Calculations on Mn2V3O8 (space group P63) with HSE06 yield a heat of formation of -2.41 eV atom⁻¹. Calculations on ZnMn$_2$N (space group #63) (double counting: fixed, bands: pbesol, kelvin: 600) with PBEsol+DMFT at 600 K with a fixed double counting, paramagnetic yield a theoretical paramagnetic-phase band gap from dynamical mean-field theory of 0.0 eV, a long-time local moment from DMFT of 2.94 μB and a largest unscreened (instantaneous) local moment along one axis within DMFT of 3.29 μB. Calculations on YMnGe2 (space group Pbam) with r²SCAN yield a theoretical density of 6.31 g/cm³, a ΔE vs. competing phases of 32 meV atom⁻¹, a cohesive energy per atom of 4.37 eV atom⁻¹ and a density of states at the Fermi energy of 0.37 per eV per atom. With r2SCAN+rVV10, we obtain for MgHg2CdTe4 (space group I-42m) a magnetic moment per atom of 0.00 μ_B/atom. With derived from r2SCAN and from AFQMC on cohesion (with the RPA's size correction), we obtain for BeGeN$_2$ (space group #33) an AFQMC cohesive energy density of 0.556 eV/Å³. With r²SCAN, we obtain for VNb$_5$ (space group #12) a theoretical bandgap energy of 0.00 eV. Calculations on Mn3Co3Ga2 (space group Pmmm) with r²SCAN (remark: the magnetic order is undecided) yield a maximum atomic magnetic moment μ$_{max}$ of 3.58 μB, a magnetization of 1.75 T, an absolute value of the spin polarization at E$_F$ of 22 % and a ferromagnetic stabilization energy relative to the lowest competing magnetic order of 2 meV per magnetic atom. With r²SCAN, we obtain for HgNaSb (space group #186) a bulk modulus B of 39 GPa. Calculations on Mn3Ga2O8 (space group C2/m) with derived from the RPA on the spins' coupling (on r2SCAN+U's orbitals) yield an energy gain of the best antiparallel spin arrangement over parallel alignment in the random phase approximation of 21 meV per magnetic atom. Calculations on η-carbide-type Co$_3$W$_3$N with r²SCAN yield a theoretical density of 14.82 g/cm³, a ΔE vs. competing phases of 81 meV atom⁻¹, a cohesive energy per atom of 6.18 eV atom⁻¹ and a density of states at the Fermi energy of 0.58 per eV per atom. With r²SCAN, we obtain for a MnCd$_2$Te$_3$(01$\bar{1}$3) slab (space group #156) a specific surface energy of 0.34 J m⁻². Calculations on ordered VW$_{0.5}$Mo$_{0.5}$ (space group #225) with r²SCAN yield a theoretical density of 11.04 g/cm³, a ΔE vs. competing phases of 10 meV atom⁻¹, a cohesive energy per atom of 5.84 eV atom⁻¹ and a density of states at the Fermi energy of 0.72 per eV per atom. With r²SCAN, we obtain for a ScLa$_3$O$_6$(21$\bar{3}$4) slab (space group #148) an ionization potential (IP) of 4.30 eV. Calculations on antifluorite Rb$_2$O with HSE06 yield a theoretical bandgap energy of 2.68 eV. Calculations on Cr$_2$Li$_2$O$_7$ (space group #15) with the RPA on the volume (on r2SCAN's orbitals) yield a RPA equilibrium volume of 13.04 Å³/atom. In the lab, RbCaF3 (Pm-3m) shows a band gap of 10.9 eV. Calculations on RbCaF3 (space group Pm-3m) with HSE06 yield a theoretical bandgap energy of 8.77 eV.